Calculations on MgLaGa (P31m) with vdW-DF2 yield a mean density of states in a window of roughly ±0.4 eV centred on E$_F$ of 0.532 states/eV per atom.

Calculations on NiCoSi$_4$ (R$\bar{3}$m) with LDA yield a mean density of states in a window of roughly ±0.4 eV centred on E$_F$ of 0.206 states/eV per atom.

With LDA, we obtain for a neutral Sb-on-In antisite defect ($\mathrm{Sb_{In}}$) in Ag$_5$InSnSb (Pmm2) (32-atom supercell) a mean density of states in a window of roughly ±0.4 eV centred on E$_F$ of 0.333 states/eV per atom.

With LDA, we obtain for ScNbCS (R3m) a mean density of states in a window of roughly ±0.4 eV centred on E$_F$ of 0.368 states/eV per atom.